Calculated properties

compound, space group, method, remark, result
I4/mcm W2B (101)/R-3m BaSiF6 (11-20) Schottky contact, -, r²SCAN+rVV10 with HSE06 band edges, this method failed a lab check: a barrier's change between two metals on one substrate, electron Schottky barrier 3.43 eV; hole Schottky barrier 6.88 eV
I4/mmm SrO2 (001) on top of I-4 ZnGa2S4 (100), -, r²SCAN+rVV10, -, ideal work of separation 0.200 J m-2; minimum atom–atom distance between film and substrate 2.88 angstrom; interface dipole potential step ΔV -0.125 eV
P6_3/mmc Hf (0001) on top of P-3m1 Ti2O (01-11), -, r²SCAN+rVV10, -, ideal work of separation 3.56 J m-2; minimum atom–atom distance between film and substrate 2.32 angstrom; Φ(Hf) − Φ(Ti2O) 0.931 eV
"Pnma Ni2Si(001) on R-3m YOF(01-12), fit 3", -, r²SCAN+rVV10, this method failed a lab check: work of separation, ideal work of separation 1.19 J m-2
Imma Zn2SnO4(101) [spinel (111)] on P63/mmc GaS(0001), -, r²SCAN+rVV10, -, ideal work of separation 0.438 J m-2; minimum atom–atom distance between film and substrate 2.23 angstrom; interface dipole potential step ΔV 1.97 eV
"Fm-3m NbN (100) on top of P3_121 B2O3 (10-11), fit 2", -, r²SCAN+rVV10, -, minimum atom–atom distance between film and substrate 1.52 angstrom; interface dipole potential step ΔV -0.970 eV
R-3m CsICl2 (01-12) on top of F-43m ZnS (110), -, r²SCAN+rVV10, -, ideal work of separation 0.385 J m-2; minimum atom–atom distance between film and substrate 2.48 angstrom; interface dipole potential step ΔV -0.546 eV
tetragonal Y2Ge2O7, -, r²SCAN, -, ρ 5.02 g/cm^3; signed distance to the hull of all other phases (positive above) 8 meV/atom; energy of cohesion 6.11 eV/atom
"Fm-3m Au(100) on Fm-3m LiI(100), fit 2", -, r²SCAN+rVV10 with HSE06 band edges, this method failed a lab check: a barrier's change between two metals on one substrate, electron Schottky barrier 2.90 eV; hole Schottky barrier 2.07 eV
InOCl/SnS vdW heterojunction, -, HSE06 with r²SCAN's spin-orbit shift, -, calculated Eg(SnS) 2.13 eV; calculated Eg(InOCl) 4.25 eV
P-3m1 Mg3Nb6O11 (01-12) on top of F-43m CdS (110), -, r²SCAN+rVV10 with HSE06 band edges, -, valence band offset (Mg3Nb6O11 relative to CdS) 1.64 eV; conduction band offset (Mg3Nb6O11 relative to CdS) 0.707 eV
"Fm-3m Au(111) on P-3m1 SrZn2As2(0001), fit 2", -, r²SCAN+rVV10, -, minimum atom–atom distance between film and substrate 2.61 angstrom; interface dipole potential step ΔV 0.913 eV
GaSiO3, "P-31m, no. 162", r²SCAN, -, ρ 4.24 g/cm^3; signed distance to the hull of all other phases (positive above) 59 meV/atom; energy of cohesion 5.67 eV/atom
P63/mmc C(0001) on Fm-3m ScAs(100), -, r²SCAN+rVV10, -, ideal work of separation 0.352 J m-2; minimum atom–atom distance between film and substrate 3.61 angstrom; Φ(C) − Φ(ScAs) -0.242 eV
"Cmcm SnSe (010) on top of F-43m SiC (100), fit 2", -, r²SCAN+rVV10 with HSE06 band edges, -, valence band offset (SnSe relative to SiC) 1.19 eV; conduction band offset (SnSe relative to SiC) -0.540 eV
As (0001)/HfS2 monolayer junction, -, r²SCAN+rVV10, -, work of separation without relaxation 0.256 J m-2; interlayer spacing at the contact 3.29 angstrom; WF of the contact 4.45 eV; vacuum level (VL) shift due to the added sheet 0.656 eV